Computed values

Q: What does r2SCAN give for ZnCoMn2 (P4/mmm, No. 123)?
A: The density is 7.36 g/cm³, the energy above competing phases is -9 meV/atom, the cohesive energy is 3.36 eV/atom and the states at Fermi level is 0.24 per eV per atom.

Task: estimate the r2SCAN+rVV10 result for ScTi4P5 (Cmcm).
Answer: formation energy -1.4 eV per atom

Q: What does r2SCAN+U+rVV10 give for MoCoF6 (R-3, No. 148)?
A: The shear modulus is 21 GPa and the Young's modulus is 53 GPa.

Q: What does r2SCAN give for V3Te (Pm-3n)?
A: The shear modulus is 107 GPa and the Young's modulus is 270 GPa.

Q: What does r2SCAN give for CuFe2Zr (R3m, No. 160) (remark: the magnetic order is undecided)?
A: The largest atomic moment is 3.15 μB, the magnetisation is 0.80 T, the size of the spin polarisation at Fermi level is 3 % and the lead of parallel spins over the best other order is 0.0 meV per magnetic atom.

Task: estimate the r2SCAN result for SrCoO2 (Pca21).
Answer: density 5.10 g/cm³, energy above competing phases 80 meV/atom and cohesive energy 5.07 eV/atom

Q: What does r2SCAN give for Sn2InCo (P2_1/m, No. 11)?
A: The volume is 22 Å³ per atom.

Task: estimate the G0W0 with the Bethe-Salpeter equation (from r2SCAN) result for BaPdO2 (R-3) (remark: estimated for the indirect exciton, with the direct one at 2.07 eV).
Answer: calculated optical gap by G0W0 and the Bethe-Salpeter equation 1.96 eV

Task: estimate the r2SCAN+U+rVV10 result for FeSb3O6 (Pc, No. 7).
Answer: volume 15 Å³ per atom

Q: What does r2SCAN+U give for Mo3Ni2Li2O12 (C2/c, No. 15)?
A: The largest atomic moment is 1.71 μB, the magnetisation is 0.00 T and the lead of parallel spins over the best other order is -2 meV per magnetic atom.

Task: estimate the r2SCAN result for the (0 0 1) facet of MnTiH (P4/nmm, No. 129).
Answer: surface energy 1.8 J/m²

Task: estimate the r2SCAN+rVV10 result for CrBiBPTe6 (R3, No. 146).
Answer: net magnetic moment 0.3 μB per atom

Task: estimate the r2SCAN result for Mn2AsTe (P-6m2).
Answer: volume 21 Å³ per atom

Q: What does a learned potential, Reuss's bound at 300 K, on a structure that the potential relaxed and DFT didn't give for W10O3N15 (Cm)?
A: The Reuss bulk modulus at 300 K by a learned potential is 261.1 GPa.

Q: What does r2SCAN give for BaMn2N2 (C2/c)?
A: The net magnetic moment is 0.0 μB per atom.

Q: What does r2SCAN give for the (100) surface of VO2(B) (C2/m)?
A: The work function is 5.2 eV.
Experiment gives VO2 (P21/c) a work function of 4.81 eV.